IrRhZnAl [P42/mmc] by DFT-PBEsol => ΔE relative to the F-43m configuration 10.41 meV per atom
ZrNH [P4_222, #93] by DFT-PBEsol => ΔE relative to the F-43m configuration 229.5 meV per atom
LiZrCoPb [P42/mmc] by HSE12 (remark: doubtful: it includes the strain energy of another functional's geometry) => ΔE relative to the F-43m configuration -40.10 meV per atom
BiSnAg [P4/nmm, #129] by hybrid DFT (HSE06) (remark: doubtful: it includes the strain energy of another functional's geometry) => ΔE relative to the F-43m configuration -1.520 meV per atom
TiCoNiAl [P42/mmc] by hybrid DFT (HSE06) (remark: doubtful: it includes the strain energy of another functional's geometry) => ΔE relative to the F-43m configuration 356.1 meV per atom
AlZnAgPd [P4_2/mmc, #131] by hybrid DFT (HSE06) (remark: doubtful: it includes the strain energy of another functional's geometry) => ΔE relative to the F-43m configuration 2.303 meV per atom
Co4NbTi [Pmma, #51] by PET-OMat-S (machine-learned potential) => ΔE relative to the F-43m configuration 3.962 meV per atom
NbHfSrNaO6 [P4/nmm, #129] by DFT (r2SCAN) => ΔE relative to the F-43m configuration 20.74 meV per atom